Crystal & Symmetry & Functional & Result \\
\hline
Au3SbSe4 & P-1 & r²SCAN+rVV10 & mean atomic volume 24.4 Å3/atom \\
Al5 Be20 Mn3 Ni2 & C2 & r2SCAN & modulus of rigidity 147.5 GPa; Young modulus 322 GPa \\